DFT results

one N atom replacing one O atom in amorphous In-Ga-Zn oxide (In:Ga:Zn atomic ratio 5:1:6), O site originally coordinated by three In atoms at 2.14, 2.20 and 2.21 Å by r2SCAN (remark: a learned potential made the glass; not checked against measurements, and a related check on crystals missed; one site in one model) → (+1/-1) level relative to the valence band maximum 1.03 eV
alpha-germanium telluride, chromium in an interstitial position by HSE06 (remark: a lower state may be missing; spin-orbit coupling matters here, and is left out; a less sure level; less sure for a partly filled d or f shell; a charge may not be stable; this method missed its lab check) → (+2/+1) level relative to the valence band maximum 0.04 eV, (+2/+1) level's depth below the conduction band minimum 0.69 eV
substitutional F on the Te site in freestanding 2H-MoTe2 monolayer by r2SCAN+rVV10 with spin–orbit coupling (remark: such values missed their lab check) → (+1/0) level relative to the valence band maximum 0.43 eV, donor ionization energy (+1/0) 0.61 eV, ε(+1/0) − E_vac -4.52 eV, acceptor ionization energy (0/-1) 1.19 eV, (0/-1) level's depth below the conduction band minimum -0.15 eV, ε(0/-1) − E_vac -3.75 eV
Hf on W's site beside an adatom of H in free-standing monolayer 2H-WS2 by r2SCAN+rVV10 (remark: depends on the cell's size; the same atoms are lower as another defect; such values missed their lab check) → (+1/0) level relative to the valence band maximum -0.22 eV, donor ionization energy (+1/0) 2.19 eV, ε(+1/0) − E_vac -6.17 eV
vacancy of Se in free-standing monolayer MoSSe (Janus 2H) by r2SCAN+rVV10 (remark: the carrier is lower when delocalised; such values missed their lab check) → (+1/0) level relative to the valence band maximum -0.42 eV, donor ionization energy (+1/0) 2.09 eV, ε(+1/0) − E_vac -6.30 eV
rhombohedral indium monoselenide, zinc in an interstitial position by DD-RSH-CAM (remark: a lower state may be missing; a charge may not be stable; this method missed its lab check) → (+2/+1) level relative to the valence band maximum 1.04 eV, (+2/+1) level's depth below the conduction band minimum 0.41 eV, (+1/0) level relative to the valence band maximum 1.26 eV, donor ionization energy (+1/0) 0.19 eV
ordered In0.75Al0.25As (space group P-43m), titanium at the indium position, atomically ordered alloy by G0W0@r2SCAN + r2SCAN+rVV10 relaxation energies (remark: spin-orbit coupling matters here, and is left out; less sure for a partly filled d or f shell; not converged with the cell's size; not checked against measurements) → (+1/0) level relative to the valence band maximum 0.92 eV
alpha-quartz silica, silver in an interstitial position by G0W0@r2SCAN + r2SCAN relaxation energies (remark: a lower state may be missing; less sure for a partly filled d or f shell; the host's gap may be too narrow; not converged with the cell's size; not checked against measurements) → (+1/-1) level relative to the valence band maximum 7.23 eV
monoclinic gallium oxide, silver at the gallium position, 6-coordinate Ga site, mean Ga–O bond length 2.00 Å, spin-only moments 1 μB (charge -1) and 0 μB (charge -2) by HSE06 → (-1/-2) level relative to the valence band maximum 3.41 eV, (-1/-2) level's depth below the conduction band minimum 0.80 eV
bixbyite indium oxide, silicon at the oxygen position by r2SCAN with HSE06 band edges (remark: an unsure finite-size correction; the host's gap may be too narrow; the carriers probably lie mostly on the host's atoms) → (+6/+4) level relative to the valence band maximum 1.75 eV, (+6/+4) level's depth below the conduction band minimum 0.86 eV
LiNbO3-type lithium tantalate, aluminum in an interstitial position by HSE06 (remark: a lower state may be missing; a less sure level; may be too deep; the host's gap is unsure; the guest may have taken a host atom's site; this method missed its lab check) → (+3/+2) level relative to the valence band maximum 5.10 eV, (+3/+2) level's depth below the conduction band minimum 0.39 eV
an extra Zn atom in amorphous LaAlO3, mean over cells' lowest sites by HSE06 on r2SCAN geometries (remark: not checked against measurements; a learned potential made the glass) → (+2/0) level relative to the valence band maximum 3.75 eV
beta-molybdenum disilicide (space group P6_222), arsenic in an interstitial position by r2SCAN with HSE06 band edges + a hydrogenic model with r2SCAN's band mass (remark: an unsure finite-size correction; a lower state may be missing; this method missed its lab check) → acceptor ionization energy (0/-1) 0.00 eV, (0/-1) level's depth below the conduction band minimum 0.54 eV
cubic diamond (carbon), substitutional beryllium, total spin moment of 2 μB in the 0 charge state and 1 μB in the -1 charge state by r2SCAN (remark: the spin is unsure; this method missed its lab check) → acceptor ionization energy (0/-1) 0.73 eV, (0/-1) level's depth below the conduction band minimum 3.63 eV
rutile SnO2 (space group P42/mnm), interstitial Ar by DD-RSH-CAM (remark: the carriers may be the host's own; a lower state may be missing; the host's gap may be too wide; this method missed its lab check) → (+2/0) level relative to the valence band maximum 2.54 eV, (+2/0) level's depth below the conduction band minimum 1.60 eV
InP (indium phosphide), chromium in an interstitial position by r2SCAN+rVV10 with HSE06 band edges (remark: a lower state may be missing; less sure for a partly filled d or f shell; a charge may not be stable) → (+2/+1) level relative to the valence band maximum 0.17 eV, (+2/+1) level's depth below the conduction band minimum 1.24 eV
N_O in amorphous Ga-Zn oxide (Ga:Zn = 1:2), O site with Ga–O = 1.85 Å and Zn–O = 1.97, 2.02, 2.12 Å before defect formation by r2SCAN (remark: a learned potential made the glass; not checked against measurements, and a related check on crystals missed; one site in one model) → (+1/-1) level relative to the valence band maximum 0.64 eV
single gold atom adsorbed on a suspended GaTe monolayer by r2SCAN+rVV10 (remark: the same atoms are lower as another defect; such values missed their lab check) → (+1/0) level relative to the valence band maximum 0.61 eV, donor ionization energy (+1/0) 1.24 eV, ε(+1/0) − E_vac -4.93 eV, acceptor ionization energy (0/-1) 1.68 eV, (0/-1) level's depth below the conduction band minimum 0.17 eV, ε(0/-1) − E_vac -3.86 eV
O on Se's site beside a vacancy of Se across the layer in free-standing monolayer 2H-MoSe2 by r2SCAN+rVV10 (remark: such values missed their lab check) → (+1/0) level relative to the valence band maximum -0.16 eV, donor ionization energy (+1/0) 1.73 eV, ε(+1/0) − E_vac -5.74 eV, acceptor ionization energy (0/-1) 1.36 eV, (0/-1) level's depth below the conduction band minimum 0.21 eV, ε(0/-1) − E_vac -4.22 eV
HfZrO4 (space group P21), Ti on Zr's site, an ordered alloy by DD-RSH-CAM (remark: less sure for a partly filled d or f shell; the carriers may be the host's own; a charge may not be stable; this method missed its lab check) → (+2/0) level relative to the valence band maximum 1.68 eV, (+2/0) level's depth below the conduction band minimum 5.06 eV
α-Al2O3 (space group R-3c), interstitial Ni, in its lowest form at each charge by HSE06 (remark: not checked against measurements) → (+2/+1) level relative to the valence band maximum 4.48 eV, pressure coefficient of the energy separation from the VBM up to the (+2/+1) level -5 meV/GPa, pressure coefficient of EC − ε(+2/+1) 57 meV/GPa
t-hafnium oxide, iron in an interstitial position by G0W0@r2SCAN + r2SCAN relaxation energies (remark: a lower state may be missing; less sure for a partly filled d or f shell; the host's gap may be too narrow; not converged with the cell's size; not checked against measurements) → (+3/+2) level relative to the valence band maximum 2.96 eV
Si (silicon), aluminum in an interstitial position, energetically preferred configuration in each charge state by HSE06 → (+2/+1) level relative to the valence band maximum 0.19 eV, pressure coefficient of the energy separation from the VBM up to the (+2/+1) level 1 meV/GPa, pressure coefficient of EC − ε(+2/+1) -19 meV/GPa; vs experiment: Si (Fd-3m): defect level above the valence band = 0.17 eV (for Al, interstitial Al, double donor, second donor level (+/++))
sinoite (disilicon dinitride oxide), boron at the nitrogen position by r2SCAN with HSE06 band edges (remark: the host's gap may be too narrow) → acceptor ionization energy (0/-1) 3.16 eV, (0/-1) level's depth below the conduction band minimum 3.46 eV, (-1/-2) level relative to the valence band maximum 5.20 eV, (-1/-2) level's depth below the conduction band minimum 1.42 eV